When Hf replacing Si in β-Si3N4 (q = 0) is calculated with r²SCAN, the Bader atomic charge at a single N site (distance to defect centre: 3.4 Å) is -2.31 e and the Bader atomic charge at a single N site (distance to defect centre: 4.6 Å) is -2.32 e. We ran r2SCAN on r2SCAN+rVV10 geometries on an N atom (bonded to 2 C, and to Al of the surface) of intact adsorbed pyridine on bare α-Al2O3(0001) (coverage 0.73 per nm²) and found that its atoms-in-molecules (AIM) charge on N in the ground state is -1.47 e. When an N atom (in C2H6N; bonded to 2 C, and to Si of the surface) of reacted SiH(NMe2)3 (split into C4H13N2Si (on Si) and C2H6N (on Si)) on clean (100) surface of silicon with p(2×2) ordering of buckled dimers (surface coverage 0.85 nm⁻²) is calculated with r2SCAN on r2SCAN+rVV10 geometries (remark: other products may be lower), the atoms-in-molecules (AIM) charge on N in the ground state is -1.52 e, the QTAIM charge of N in the presence of the core hole, including the hole's charge is -1.35 e and the adsorbate Bader electron gain in the core-hole state (overstates charge transfer) is 0.22. When a N-site vacancy paired with Zn replacing Ga in wurtzite GaN (q = +2) is calculated with r²SCAN, the q_Bader(N) averaged over 3 atoms 2.4 Å from the defect center is -1.58 e, the q_Bader(Ga) averaged over 2 atoms 2.9 Å from the defect center is 1.48 e, the Bader atomic charge at a single Ga site (distance to defect centre: 3.0 Å) is 1.51 e, the q_Bader(N) averaged over 3 atoms 3.4 Å from the defect center is -1.59 e, the q_Bader(Ga) averaged over 2 atoms 3.7 Å from the defect center is 1.62 e and the q_Bader(Ga) averaged over 2 atoms 3.9 Å from the defect center is 1.61 e. When an N atom (in CH5AlN; bonded to 2 H and Al; accepting 2 H bonds from N, donating an H bond to N) of the adsorbed product of the step N-AlMe2* + NH3 → N-AlMe(NH2)* + CH4 (earlier: AlMe3 monomer binds at N-H and loses Me as CH4) on AlN(10-10) surface with every topmost Al capped by one NH2 and every topmost N by one H (surface coverage 1.08 nm⁻²) is calculated with r2SCAN on r2SCAN+rVV10 geometries (remark: the product may have lower forms), the atoms-in-molecules (AIM) charge on N in the ground state is -1.61 e, the QTAIM charge of N in the presence of the core hole, including the hole's charge is -1.39 e and the adsorbate Bader electron gain in the core-hole state (overstates charge transfer) is 0.19. We ran r2SCAN on r2SCAN+rVV10 geometries on an N atom (bonded to N) of intact adsorbed N2O on hydroxylated monoclinic HfO2(-111), with 2.3 terminal OH and 2.3 bridging OH per nm² (coverage 0.76 per nm²) (remark: less sure, as electrons probably drifted into a level that the hole pulls down) and found that its QTAIM charge of N in the presence of the core hole, including the hole's charge is -0.15 e and its adsorbate Bader electron gain in the core-hole state (overstates charge transfer) is 0.31. When an N atom (in C4H14HfN3; bonded to 2 H and Hf; accepting an H bond from O) of the adsorbed product of the step O-Hf(C5H5)(NMe2)2* + NH3 → O-Hf(NH2)(NMe2)2* + CpH (earlier: HfCp(NMe2)3 binds at O-H and loses NMe2 as HNMe2) on (101)-oriented α-cristobalite SiO2 with a single-silanol surface concentration of 4.9 × 10¹⁴ cm⁻² (surface coverage 0.61 nm⁻²) is calculated with r2SCAN on r2SCAN+rVV10 geometries (remark: the product may have lower forms), the atoms-in-molecules (AIM) charge on N in the ground state is -1.41 e, the QTAIM charge of N in the presence of the core hole, including the hole's charge is -1.26 e and the adsorbate Bader electron gain in the core-hole state (overstates charge transfer) is 0.15.